Calculated properties

Calculations on tetrakis(dimethylamido)hafnium adsorbed on a full inhibitor layer of aniline (bound by aniline + OH* → C6H6N* + H2O; 4.6 per nm²), less one molecule per cell, on hydroxylated m-HfO2(-111) (2.3 terminal OH/nm², 2.3 bridging OH/nm²) (1.31 nm² periodic slab model) with ωB97M-V//r²SCAN+rVV10 (remark: not checked against measurements) yield an energy of molecular adsorption, with negative values meaning bound of -0.87 eV.
Calculations on (cyclopentadienyl)tris(dimethylamido)hafnium adsorbed on a full inhibitor layer of benzenethiol (bound by PhSH → C6H5S* + ½ H2; 1.9 per nm²), less one molecule per cell, on bare (0001) face of ruthenium (1.57 nm² periodic slab model) with rev-vdW-DF2//r²SCAN+rVV10 (remark: not checked against measurements; the inhibitors move aside, over an unknown barrier) yield an energy of molecular adsorption, with negative values meaning bound of -1.49 eV.
Calculations on (cyclopentadienyl)tris(dimethylamido)hafnium adsorbed on a full inhibitor layer of benzenethiol (bound by PhSH → C6H5S* + ½ H2; 2.0 per nm²) on bare (110) face of tungsten (1.48 nm² periodic slab model) with r²SCAN+rVV10 (remark: not checked against measurements) yield an energy of molecular adsorption, with negative values meaning bound of -0.91 eV.
With optB88-vdW//r²SCAN+rVV10, we obtain for HfCl4 adsorbed on a full inhibitor layer of FC6H4NH2 (bound by FC6H4NH2 → C6H5NF* + ½ H2; 5.4 per nm²), less one molecule per cell, on bare (111) face of copper (1.48 nm² periodic slab model) (remark: not checked against measurements) an energy of molecular adsorption, with negative values meaning bound of -0.54 eV.
Calculations on HfCl4 adsorbed on a full inhibitor layer of benzoic acid (bound by PhCOOH + OH* → C7H5O2* + H2O; 3.4 per nm²), less one molecule per cell, on a-SiO2 slab with 4.1 surface OH per nm² (1.45 nm² periodic slab model) with ωB97M-V//r²SCAN+rVV10 (remark: not checked against measurements; one patch of a glass that a learned potential made; the slab has a lower form) yield an energy of molecular adsorption, with negative values meaning bound of -1.69 eV.
With RPBE//r²SCAN+rVV10, we obtain for (ethylcyclopentadienyl)(pyrrolyl)ruthenium adsorbed on bare TiN(100) (1.16 nm² cell) (remark: not checked against measurements; a lower, reacted state exists) an energy of molecular adsorption, with negative values meaning bound of 0.12 eV.
Calculations on (tert-butylimido)tris(dimethylamido)tantalum adsorbed on a full inhibitor layer of (dimethylamino)trimethylsilane (bound by SiMe3(NMe2) → SiC5H14N* + ½ H2; 2.0 per nm²), less one molecule per cell, on bare (110) face of molybdenum (1.54 nm² periodic slab model) with optB88-vdW//r²SCAN+rVV10 (remark: not checked against measurements) yield an energy of molecular adsorption, with negative values meaning bound of -2.48 eV.
Calculations on HfCl4 adsorbed on a full inhibitor layer of pinacolborane (bound by HBpin + H* → BC6H12O2* + H2; 1.7 per nm²) on a-Si3N4 with an areal density of 4.3 per nm² for NH2 and 4.3 per nm² for NH (1.16 nm² periodic slab model) with ωB97M-V//r²SCAN+rVV10 (remark: not checked against measurements; one patch of a glass that a learned potential made; the slab has a lower form) yield an energy of molecular adsorption, with negative values meaning bound of -1.94 eV.